Relaxed structures from a DFT study of an As vacancy near the interface of Al2O3 on cation-terminated In0.5Ga0.5As(001)

They can include metastable forms and reference structures, such as a clean host or a free molecule. Learned potentials proposed many of the starting structures, and made any amorphous part.

A periodic cell (Al58As47Ga28H2In28O98, charge +1), relaxed in HSE06:
261
Lattice="11.849 0 0 0 11.7451 0 0.4268 0.5867 31.418" pbc="T T T"
In 6.504 5.66 0.023
In 0.493 0.125 0.069
Ga 9.079 3.158 0.08
O 7.868 10.611 0.134
Ga 2.659 3.336 0.237
In 11.419 6.632 0.28
In 6.142 0.078 0.469
Ga 2.918 9.19 0.841
Ga 8.969 9.295 0.844
As 4.394 4.763 1.526
As 7.647 1.839 1.665
As 10.255 4.731 1.659
As 1.686 1.696 1.83
As 1.541 7.509 1.839
As 7.528 7.488 1.75
As 10.556 10.805 1.876
As 4.429 10.649 2.012
In 0.053 3.248 3.114
In 5.939 3.304 3.086
Ga 9.038 0.403 3.218
Ga 3.114 6.122 3.18
Ga 8.89 6.103 3.244
In 6.008 8.989 3.284
In 0.092 9.166 3.325
Ga 3.018 0.379 3.397
As 1.697 4.672 4.617
As 7.647 10.572 4.613
As 4.473 1.838 4.722
As 10.326 1.875 4.721
As 7.526 4.668 4.711
As 4.35 7.623 4.74
As 10.312 7.61 4.67
As 1.681 10.606 4.817
In 6.063 0.288 6.109
Ga 3.048 3.271 6.147
In 0.11 6.157 6.094
Ga 8.977 9.119 6.119
In 11.904 0.383 6.2
Ga 8.944 3.271 6.19
In 5.984 6.175 6.188
Ga 3.034 9.118 6.218
As 7.598 1.769 7.638
As 10.363 4.73 7.622
As 1.653 7.625 7.633
As 7.624 7.655 7.616
As 4.435 10.609 7.61
As 10.319 10.588 7.616
As 1.654 1.887 7.665
As 4.381 4.712 7.662
Ga 3.061 0.38 9.012
Ga 8.976 0.315 9.088
In 6.001 3.242 9.095
Ga 2.973 6.141 9.104
Ga 9.03 6.202 9.085
In 6.035 9.137 9.052
In 11.857 9.054 9.067
In 11.939 3.366 9.215
As 1.614 10.646 10.418
As 7.648 4.715 10.514
As 4.458 7.561 10.507
As 7.586 10.599 10.549
As 4.387 1.792 10.566
As 10.363 1.764 10.572
As 10.376 7.595 10.647
As 1.593 4.919 10.776
Ga 3.31 9.384 11.555
In 6.05 0.367 12.021
Ga 2.963 3.251 11.982
Ga 9.02 3.28 12.006
In 6.142 6.203 12.029
Ga 8.949 9.104 11.969
In 11.92 0.267 12.059
In 0.206 6.574 12.51
As 4.555 4.589 13.363
As 4.4 10.517 13.36
As 1.65 1.785 13.492
As 7.689 1.799 13.486
As 10.378 4.73 13.52
As 10.339 10.463 13.462
As 7.681 7.615 13.552
In 11.726 8.617 14.764
Ga 2.966 11.9 14.791
In 6.007 9.111 14.864
Ga 9.02 11.977 14.9
In 5.994 3.086 15.026
In 11.762 3.099 14.999
Ga 9.034 6.092 15.093
Ga 3.526 5.759 15.153
As 1.465 10.441 16.081
As 4.572 1.262 16.298
As 1.973 4.311 16.263
As 7.469 10.719 16.301
As 4.504 7.57 16.422
As 10.388 1.496 16.549
As 7.649 4.487 16.504
As 10.419 7.359 16.696
Ga 2.815 9.034 17.507
Ga 8.809 9.056 17.451
Ga 3.191 2.594 17.688
In 6.499 6.407 17.781
Ga 8.888 2.789 18.019
In 0.489 12.055 18.025
O 1.509 7.808 18.213
In 1.614 5.755 18.257
In 6.164 12.052 18.315
O 7.407 8.134 18.376
O 1.645 2.013 18.618
O 7.862 1.475 18.945
O 4.343 3.329 18.949
H 9.645 3.692 19.027
O 3.043 10.064 18.952
O 8.758 10.143 19.088
O 3.351 5.988 19.534
O 4.414 0.732 19.6
Al 0.932 8.369 19.747
Al 7.271 9.277 19.739
O 5.832 10.297 19.688
O 0.808 4.604 19.8
Al 4.62 4.807 19.81
O 6.046 5.856 19.771
O 11.302 9.244 19.844
O 11.658 11.693 19.944
Al 1.2 2.893 20.099
Al 10.144 10.649 20.125
Al 4.101 10.797 20.106
Al 4.443 2.24 20.617
O 11.917 7.07 20.676
Al 8.042 1.484 20.766
O 11.501 2.488 20.82
O 6.324 2.244 20.915
O 2.315 8.345 20.871
O 9.604 0.511 21.1
O 2.649 2.912 21.103
Al 3.144 6.845 21.053
O 7.217 8.205 21.189
Al 0.497 5.515 21.272
O 4.772 4.035 21.39
Al 6.242 6.707 21.352
O 8.611 3.108 21.51
Al 10.909 8.414 21.465
O 9.518 9.642 21.493
Al 11.454 0.815 21.605
O 3.239 10.643 21.763
Al 10.336 3.282 21.946
Al 6.798 3.685 21.943
O 7.382 11.947 21.934
O 2.175 5.66 21.986
O 4.605 6.929 21.97
O 4.359 1.199 22.193
O 10.96 4.935 22.199
O 1.275 0.929 22.375
O 6.971 5.444 22.356
Al 2.182 9.292 22.396
Al 3.105 4.075 22.451
O 9.842 7.423 22.498
Al 8.431 8.595 22.544
O 0.355 9.12 22.5
Al 6.03 1.087 22.65
Al 9.016 11.473 22.801
Al 2.905 12.111 22.812
O 10.896 11.459 23.017
O 11.047 2.357 23.269
O 6.574 2.696 23.379
Al 10.28 6.042 23.486
O 1.622 3.763 23.596
O 2.887 8.1 23.561
O 4.18 4.762 23.709
O 8.537 9.986 23.718
Al 1.058 2.068 23.782
Al 3.809 6.562 23.833
Al 11.86 10.274 23.827
O 8.889 1.162 23.947
O 7.581 7.709 23.865
O 1.845 10.352 24.028
Al 7.279 6.003 24.058
O 8.959 5.197 24.246
O 2.82 1.303 24.348
O 6.218 0.465 24.4
O 11.759 6.373 24.418
Al 7.393 1.766 24.611
Al 1.191 5.121 24.723
O 5.289 6.825 24.737
Al 10.336 1.703 24.915
Al 2.425 8.974 25.04
Al 8.178 8.958 25.134
O 12.114 1.456 25.23
O 2.632 5.968 25.233
O 11.05 9.586 25.226
Al 5.058 4.654 25.252
O 6.813 4.798 25.253
O 6.368 9.567 25.426
O 9.489 7.592 25.555
Al 8.556 4.161 25.725
Al 11.414 7.796 25.695
O 10.263 3.387 25.792
Al 3.706 1.481 25.885
Al 5.414 8.173 25.9
Al 6.104 11.247 25.888
O 4.634 3.044 25.976
O 7.87 2.535 26.06
O 1.265 8.332 26.168
O 3.739 8.768 26.169
O 9.768 0.527 26.295
O 1.051 4.329 26.304
O 4.6 11.842 26.554
O 8.616 9.724 26.71
Al 10.306 10.532 26.699
Al 0.754 1.072 26.842
O 4.533 5.38 26.896
Al 2.628 5.13 27.018
O 11.156 6.6 27.048
O 2.408 1.509 27.123
Al 11.44 3.692 27.099
Al 9.391 6.682 27.061
O 6.596 7.487 27.08
O 12.11 11.2 27.06
O 6.968 12.084 27.233
O 8.73 5.077 27.258
Al 8.481 1.315 27.392
Al 2.616 8.127 27.561
Al 4.855 3.692 27.742
O 11.569 2.094 27.875
O 1.933 6.489 27.963
Al 7.651 8.862 28.047
Al 5.608 6.357 28.118
O 3.104 3.838 28.206
O 10.844 9.477 28.21
Al 12.127 6.24 28.446
O 4.184 7.598 28.366
Al 5.43 12.158 28.37
O 4.917 2.132 28.49
O 8.763 2.709 28.536
O 6.262 4.647 28.468
O 8.881 7.492 28.475
O 6.085 9.722 28.452
Al 12.235 10.435 28.61
Al 8.001 4.258 28.723
O 11.772 4.527 28.684
O 1.983 9.553 28.66
Al 3.087 1.98 28.758
O 9.253 12.101 28.852
O 3.726 11.93 29.143
Al 10.613 1.408 29.244
Al 5.2 8.582 29.417
Al 10.011 8.504 29.461
O 8.464 9.538 29.518
O 6.168 7.124 29.749
O 11.462 7.216 29.684
Al 3.041 10.495 29.744
O 11.787 11.785 29.721
Al 8.078 11.19 29.789
O 6.521 12.057 29.848
O 1.727 2.156 29.921
Al 0.643 3.561 30.022
O 8.303 4.781 30.443
O 10.89 2.705 30.559
O 4.18 9.392 30.57
H 4.137 3.289 30.684
O 1.488 4.67 31.075
O 10.452 8.819 31.188
O 2.153 10.798 31.229

A periodic cell (Al58As47Ga28H2In28O98, charge +1), relaxed in HSE06:
261
Lattice="11.849 0 0 0 11.7451 0 0.4268 0.5867 31.418" pbc="T T T"
In 6.514 5.647 0.023
In 0.501 0.115 0.066
Ga 9.09 3.143 0.079
O 7.874 10.596 0.126
Ga 2.664 3.322 0.236
In 11.421 6.631 0.278
In 6.152 0.07 0.459
Ga 2.935 9.186 0.846
Ga 8.977 9.288 0.843
As 4.398 4.757 1.533
As 7.653 1.831 1.668
As 10.262 4.727 1.662
As 1.689 1.689 1.837
As 1.548 7.509 1.841
As 7.536 7.483 1.756
As 10.561 10.799 1.88
As 4.442 10.651 2.017
In 0.063 3.251 3.119
In 5.948 3.301 3.09
Ga 9.044 0.401 3.224
Ga 3.12 6.123 3.186
Ga 8.899 6.102 3.249
In 6.021 8.992 3.289
In 0.102 9.165 3.331
Ga 3.029 0.382 3.402
As 1.699 4.681 4.632
As 7.652 10.578 4.629
As 4.478 1.844 4.734
As 10.331 1.881 4.727
As 7.532 4.67 4.719
As 4.356 7.632 4.746
As 10.319 7.613 4.681
As 1.689 10.612 4.824
In 6.067 0.297 6.126
In 0.111 6.165 6.116
Ga 8.986 9.125 6.13
In 11.913 0.394 6.204
Ga 3.055 3.283 6.158
Ga 8.95 3.277 6.201
In 5.991 6.185 6.192
Ga 3.046 9.131 6.228
As 10.356 4.741 7.648
As 1.665 7.641 7.646
As 7.627 7.666 7.631
As 4.439 10.624 7.636
As 10.329 10.602 7.625
As 7.604 1.78 7.656
As 1.657 1.9 7.677
As 4.388 4.729 7.676
Ga 3.065 0.405 9.034
Ga 8.986 0.325 9.101
In 6.012 3.265 9.109
Ga 2.989 6.168 9.12
Ga 9.015 6.212 9.113
In 11.879 9.084 9.076
In 6.045 9.15 9.072
In 11.943 3.378 9.23
As 4.472 7.583 10.542
As 1.615 10.678 10.45
As 4.392 1.829 10.583
As 10.363 1.778 10.592
As 7.624 4.743 10.566
As 10.383 7.626 10.645
As 7.601 10.611 10.571
As 1.602 4.941 10.781
Ga 3.322 9.419 11.569
In 6.06 0.396 12.018
Ga 2.975 3.293 12.008
Ga 9.019 3.294 12.022
Ga 8.97 9.119 11.992
In 11.912 0.295 12.101
In 6.108 6.21 12.115
In 0.174 6.562 12.489
As 4.428 10.548 13.369
As 1.66 1.828 13.496
As 7.675 1.829 13.501
As 4.454 4.668 13.476
As 10.405 4.714 13.542
As 10.349 10.465 13.509
As 7.726 7.614 13.589
In 11.872 8.64 14.723
Ga 3.012 11.978 14.774
In 6.035 9.127 14.855
Ga 9.019 12.013 14.908
In 5.973 3.138 15.023
In 11.908 3.216 15.07
Ga 9.028 6.018 15.108
Ga 3.348 5.805 15.285
As 1.504 10.53 16.06
As 4.493 1.412 16.331
As 7.459 10.753 16.307
As 4.546 7.601 16.404
As 10.38 1.588 16.492
As 7.623 4.505 16.536
As 1.717 4.635 16.574
As 10.412 7.422 16.651
Ga 2.852 9.037 17.384
Ga 8.783 9.097 17.485
Ga 3.077 2.818 17.675
In 6.461 6.413 17.829
In 0.41 0.415 17.972
Ga 8.873 2.793 18.027
O 1.535 7.965 18.167
In 6.101 0.361 18.302
In 0.438 6.198 18.349
O 7.406 8.142 18.377
O 1.614 2.041 18.591
O 7.854 1.466 18.931
O 4.35 3.299 18.947
H 9.635 3.707 19.025
O 2.812 10.024 19.047
O 8.768 10.143 19.1
O 3.398 5.993 19.504
O 4.361 0.681 19.59
Al 1.378 8.973 19.587
O 5.747 10.232 19.648
O 0.729 4.584 19.752
Al 4.593 4.804 19.798
O 6.084 5.8 19.792
Al 7.246 9.274 19.752
O 11.532 9.31 19.84
O 11.653 11.741 19.904
Al 1.165 2.913 20.07
Al 10.207 10.611 20.123
Al 4.051 10.768 20.127
O 11.801 6.917 20.457
Al 4.406 2.218 20.592
Al 8.036 1.452 20.759
O 11.482 2.469 20.82
O 6.301 2.185 20.898
O 2.302 8.299 20.929
Al 3.122 6.784 20.986
O 9.597 0.456 21.105
O 2.623 2.907 21.079
Al 0.481 5.471 21.244
O 7.215 8.183 21.18
Al 11.033 8.31 21.332
O 4.775 3.993 21.379
Al 6.222 6.686 21.362
O 9.608 9.491 21.379
O 8.597 3.069 21.497
Al 11.449 0.811 21.613
O 3.208 10.6 21.769
Al 10.322 3.255 21.95
Al 6.74 3.661 21.915
O 7.374 11.91 21.926
O 2.143 5.634 21.972
O 4.574 6.903 21.973
O 4.337 1.157 22.171
O 10.983 4.881 22.232
O 1.273 0.903 22.374
Al 3.09 4.06 22.434
O 6.957 5.412 22.353
O 9.926 7.362 22.462
Al 8.523 8.522 22.484
O 0.371 9.014 22.512
Al 2.186 9.225 22.453
Al 6.015 1.06 22.626
Al 9.013 11.473 22.805
Al 2.892 12.077 22.817
O 10.899 11.399 22.988
O 11.037 2.297 23.256
O 6.557 2.665 23.357
Al 10.307 6.007 23.491
O 1.63 3.727 23.6
O 2.912 8.079 23.614
O 8.587 9.935 23.646
O 4.181 4.739 23.689
Al 1.061 2.039 23.782
Al 3.833 6.542 23.799
O 7.628 7.668 23.821
Al 11.838 10.195 23.798
O 8.882 1.135 23.953
Al 7.304 5.967 24.04
O 1.827 10.31 24.036
O 8.974 5.16 24.24
O 2.821 1.264 24.352
O 11.778 6.339 24.438
O 6.213 12.183 24.385
Al 7.377 1.751 24.597
Al 1.21 5.089 24.724
O 5.304 6.797 24.728
Al 10.336 1.68 24.92
Al 8.203 8.927 25.085
Al 2.431 8.958 25.075
O 12.114 1.444 25.233
Al 5.056 4.654 25.242
O 6.818 4.772 25.242
O 2.655 5.926 25.239
O 11.055 9.547 25.227
O 6.384 9.537 25.392
O 9.499 7.556 25.543
Al 8.557 4.136 25.72
Al 11.428 7.758 25.697
O 10.264 3.359 25.795
Al 3.716 1.462 25.88
Al 5.423 8.149 25.886
Al 6.112 11.216 25.873
O 7.869 2.508 26.049
O 4.635 3.032 25.967
O 1.273 8.306 26.195
O 3.753 8.748 26.196
O 9.776 0.5 26.292
O 1.058 4.302 26.309
O 4.61 11.818 26.544
O 8.622 9.696 26.675
Al 10.315 10.503 26.689
Al 0.762 1.049 26.839
O 4.545 5.364 26.902
Al 2.637 5.106 27.016
O 2.416 1.487 27.12
Al 11.446 3.667 27.097
O 11.158 6.574 27.055
Al 9.394 6.657 27.054
O 6.589 7.471 27.082
O 12.121 11.176 27.057
O 6.978 12.052 27.222
O 8.73 5.054 27.253
Al 8.485 1.292 27.384
Al 2.624 8.097 27.584
Al 4.866 3.673 27.734
O 11.578 2.071 27.877
O 1.939 6.458 27.975
Al 7.652 8.846 28.022
Al 5.609 6.34 28.126
O 3.116 3.814 28.207
O 10.844 9.46 28.207
O 4.184 7.571 28.399
O 6.083 9.71 28.437
Al 5.436 12.129 28.356
O 4.928 2.108 28.475
O 8.764 2.688 28.53
O 6.267 4.629 28.478
Al 12.13 6.215 28.45
O 8.882 7.475 28.462
Al 0.391 10.413 28.609
Al 8.006 4.238 28.721
O 11.772 4.502 28.687
O 1.986 9.531 28.676
Al 3.099 1.96 28.751
O 9.258 12.082 28.848
O 3.733 11.911 29.137
Al 10.619 1.385 29.242
Al 5.212 8.571 29.419
Al 10.007 8.487 29.452
O 8.46 9.521 29.5
O 11.461 7.197 29.685
Al 3.048 10.48 29.748
O 11.793 11.764 29.724
O 6.186 7.116 29.752
Al 8.081 11.172 29.78
O 6.526 12.038 29.842
O 1.74 2.136 29.922
Al 0.651 3.539 30.019
O 8.314 4.764 30.443
O 10.898 2.683 30.561
O 4.197 9.386 30.577
H 4.152 3.278 30.694
O 1.492 4.649 31.074
O 10.45 8.81 31.181
O 2.168 10.793 31.237

A periodic cell (Al58As47Ga28H2In28O98, net moment 1 μB), relaxed in HSE06:
261
Lattice="11.849 0 0 0 11.7451 0 0.4268 0.5867 31.418" pbc="T T T"
In 6.5 5.668 0.033
In 0.5 0.122 0.089
Ga 9.074 3.159 0.078
O 7.871 10.614 0.138
Ga 2.667 3.336 0.251
In 11.414 6.641 0.286
In 6.141 0.079 0.477
Ga 2.92 9.188 0.848
Ga 8.968 9.297 0.855
As 4.396 4.764 1.532
As 7.648 1.841 1.666
As 10.255 4.731 1.655
As 1.688 1.698 1.841
As 1.542 7.51 1.843
As 7.528 7.491 1.759
As 10.557 10.803 1.883
As 4.429 10.646 2.016
In 0.052 3.254 3.127
In 5.941 3.304 3.1
Ga 9.037 0.403 3.229
Ga 3.116 6.121 3.195
Ga 8.895 6.103 3.252
In 6.005 8.989 3.302
In 0.095 9.166 3.341
Ga 3.018 0.374 3.41
As 1.698 4.673 4.625
As 7.647 10.573 4.619
As 4.475 1.832 4.726
As 10.326 1.876 4.725
As 7.531 4.67 4.715
As 10.318 7.605 4.676
As 4.353 7.618 4.753
As 1.683 10.604 4.831
In 6.057 0.28 6.129
In 0.123 6.168 6.118
Ga 8.974 9.112 6.129
In 11.907 0.391 6.217
Ga 3.046 3.261 6.158
Ga 8.945 3.271 6.204
In 5.998 6.176 6.212
Ga 3.03 9.107 6.244
As 7.597 1.767 7.643
As 10.371 4.73 7.625
As 7.63 7.663 7.637
As 4.433 10.601 7.624
As 10.311 10.592 7.608
As 1.662 1.879 7.681
As 4.391 4.696 7.658
As 1.659 7.622 7.666
Ga 3.043 0.341 9.054
Ga 8.972 0.312 9.101
In 6.002 3.234 9.115
Ga 3.026 6.137 9.13
Ga 9.047 6.205 9.099
In 6.008 9.125 9.091
In 11.867 9.104 9.085
In 11.945 3.368 9.227
As 7.661 4.71 10.517
As 4.441 7.586 10.524
As 1.655 10.599 10.463
As 4.386 1.776 10.574
As 10.36 1.768 10.576
As 7.584 10.592 10.556
As 10.404 7.608 10.65
As 1.61 4.918 10.776
Ga 2.874 8.96 11.871
In 11.936 0.247 12.017
In 5.994 0.298 12.044
Ga 2.959 3.236 11.988
Ga 9.037 3.294 12.025
In 6.121 6.208 11.986
Ga 8.947 9.089 11.972
In 0.355 6.716 12.495
As 4.311 10.422 13.287
As 4.565 4.579 13.354
As 10.335 10.476 13.449
As 1.65 1.76 13.493
As 7.676 1.782 13.459
As 10.437 4.793 13.463
As 7.655 7.61 13.545
In 11.69 8.653 14.803
In 5.966 9.141 14.823
Ga 3.002 11.858 14.758
In 11.751 3.111 14.949
Ga 9.008 11.984 14.886
In 6.003 3.074 15.011
Ga 9.048 6.096 15.048
Ga 3.537 5.754 15.138
As 1.473 10.449 16.088
As 1.97 4.307 16.244
As 4.569 1.26 16.29
As 7.463 10.709 16.286
As 4.505 7.569 16.411
As 10.382 1.517 16.527
As 7.659 4.488 16.48
As 10.399 7.343 16.705
Ga 8.795 9.048 17.437
Ga 2.819 9.03 17.501
Ga 3.185 2.6 17.667
In 6.498 6.403 17.755
Ga 8.88 2.799 18
In 0.472 12.074 17.994
In 1.615 5.752 18.235
O 1.511 7.803 18.215
In 6.163 12.051 18.288
O 7.396 8.129 18.375
O 1.644 2.017 18.614
O 7.86 1.478 18.937
O 4.337 3.323 18.947
H 9.631 3.688 19.03
O 3.052 10.038 18.963
O 8.756 10.136 19.086
O 3.35 5.984 19.53
O 4.413 0.728 19.601
Al 0.937 8.37 19.745
Al 7.268 9.275 19.73
O 5.835 10.298 19.693
O 0.81 4.607 19.794
Al 4.623 4.805 19.797
O 6.049 5.853 19.763
O 11.305 9.243 19.848
O 11.657 11.692 19.927
Al 1.202 2.897 20.09
Al 10.143 10.645 20.112
Al 4.106 10.793 20.101
Al 4.441 2.239 20.603
O 11.919 7.073 20.682
Al 8.044 1.485 20.751
O 11.507 2.486 20.826
O 6.324 2.244 20.913
O 2.314 8.341 20.878
Al 3.147 6.842 21.044
O 9.607 0.512 21.092
O 2.648 2.913 21.102
O 7.219 8.205 21.187
Al 0.501 5.516 21.265
Al 6.243 6.705 21.338
O 4.775 4.038 21.383
O 8.613 3.107 21.508
Al 10.913 8.418 21.465
O 9.522 9.649 21.495
Al 11.461 0.802 21.579
O 3.24 10.646 21.766
Al 10.339 3.28 21.945
Al 6.799 3.687 21.933
O 7.388 11.951 21.93
O 2.178 5.661 21.986
O 4.607 6.931 21.966
O 4.36 1.209 22.191
O 10.962 4.937 22.193
O 6.975 5.447 22.35
O 1.273 0.929 22.372
Al 3.11 4.075 22.444
Al 2.184 9.294 22.397
O 9.843 7.426 22.498
Al 8.431 8.598 22.539
O 0.357 9.121 22.504
Al 6.034 1.095 22.637
Al 9.022 11.473 22.789
Al 2.908 12.121 22.804
O 10.902 11.464 23.009
O 11.046 2.38 23.285
O 6.579 2.701 23.373
Al 10.284 6.041 23.479
O 1.626 3.764 23.594
O 2.89 8.104 23.564
O 4.182 4.765 23.704
O 8.537 9.989 23.715
Al 1.05 2.072 23.776
Al 3.809 6.564 23.823
Al 11.861 10.28 23.826
O 8.897 1.157 23.943
O 7.582 7.71 23.864
O 1.843 10.353 24.035
Al 7.287 6.003 24.05
O 8.964 5.199 24.245
O 2.819 1.305 24.345
O 6.221 0.468 24.392
O 11.758 6.373 24.418
Al 7.4 1.766 24.598
Al 1.191 5.12 24.719
O 5.283 6.827 24.736
Al 10.336 1.71 24.917
Al 2.423 8.975 25.041
Al 8.179 8.962 25.131
O 12.114 1.454 25.228
Al 5.058 4.667 25.25
O 2.631 5.968 25.229
O 11.05 9.591 25.225
O 6.814 4.805 25.25
O 6.367 9.571 25.423
O 9.489 7.598 25.557
Al 8.555 4.165 25.727
Al 11.412 7.798 25.695
O 10.262 3.392 25.804
Al 3.708 1.487 25.879
Al 5.413 8.176 25.896
Al 6.107 11.254 25.882
O 7.873 2.536 26.046
O 4.632 3.053 25.972
O 1.263 8.333 26.17
O 3.737 8.77 26.172
O 9.769 0.532 26.299
O 1.051 4.33 26.303
O 4.603 11.848 26.547
O 8.615 9.73 26.705
Al 10.306 10.537 26.697
Al 0.758 1.072 26.838
O 4.529 5.387 26.895
Al 2.627 5.132 27.015
O 2.411 1.512 27.119
Al 11.444 3.692 27.104
O 11.154 6.601 27.05
Al 9.389 6.688 27.063
O 6.591 7.493 27.079
O 12.114 11.201 27.061
O 6.972 12.086 27.231
O 8.72 5.088 27.257
Al 8.48 1.327 27.394
Al 2.617 8.128 27.564
Al 4.852 3.697 27.74
O 11.572 2.091 27.875
O 1.931 6.49 27.962
Al 7.648 8.873 28.044
Al 5.603 6.365 28.121
O 3.102 3.84 28.203
O 10.843 9.48 28.206
Al 12.125 6.242 28.449
O 4.182 7.6 28.373
O 6.078 9.727 28.446
Al 5.435 12.159 28.369
O 4.917 2.134 28.484
O 8.723 2.721 28.527
O 6.25 4.658 28.471
O 8.878 7.502 28.474
Al 0.392 10.429 28.607
Al 7.988 4.272 28.726
O 11.776 4.527 28.687
O 1.987 9.553 28.661
Al 3.088 1.981 28.757
O 9.262 12.118 28.86
O 3.729 11.93 29.139
Al 10.646 1.389 29.254
Al 5.201 8.587 29.419
Al 10.008 8.512 29.461
O 8.464 9.554 29.508
O 6.172 7.133 29.749
O 11.462 7.223 29.684
Al 3.044 10.498 29.748
O 11.803 11.773 29.727
Al 8.086 11.205 29.796
O 6.525 12.061 29.849
O 1.725 2.151 29.915
Al 0.649 3.56 30.028
O 8.301 4.791 30.443
O 10.894 2.702 30.553
O 4.183 9.395 30.571
H 4.133 3.278 30.69
O 1.497 4.667 31.075
O 10.446 8.825 31.186
O 2.158 10.799 31.232
